{"formula": "vanadyl arsenate", "sg": "Pnma", "xc": "r²SCAN", "formation energy [eV/atom]": -1.9}
{"formula": "Sr3CdZn5O9", "sg": "Cc", "xc": "r²SCAN", "electronic permittivity": 3.90, "lowest optical vibration at Γ [cm⁻¹]": 19, "highest vibration at Γ, with the longitudinal shift [cm⁻¹]": 575, "mean frequency of the polar vibrations [cm⁻¹]": 157}
{"formula": "CsBi2F7", "sg": "R-3m", "xc": "r²SCAN", "formation energy [eV/atom]": -2.7}
{"formula": "Th3ScPb3Bi", "sg": "R3m", "xc": "PBEsol with the coupling to phonons", "Sommerfeld coefficient γ [mJ/(mol K²)]": 6.99}
{"formula": "Ra3Pb2Se2", "sg": "R-3m", "xc": "r²SCAN+rVV10", "formation energy [eV/atom]": -1.5}
{"formula": "potassium trifluorostannate(II)", "sg": "R3c", "xc": "HSE", "computed least direct gap [eV]": 5.27}
{"formula": "K2PbS2", "sg": "P-3m1", "xc": "HSE", "computed least direct gap [eV]": 2.87}
{"formula": "Na2SiO3", "sg": "Cmc21", "xc": "r²SCAN", "largest coupling of a longitudinal thickness vibration [%]": 4.3, "largest longitudinal piezoelectric strain coefficient [pC/N]": 5.7, "largest longitudinal piezoelectric stress coefficient [C/m²]": 0.56, "largest transverse coefficient e31,f of a clamped film [C/m²]": 0.36, "largest longitudinal piezoelectric voltage coefficient [mV m/N]": 96.1, "largest harvesting figure e31,f²/ε [GPa]": 2.2}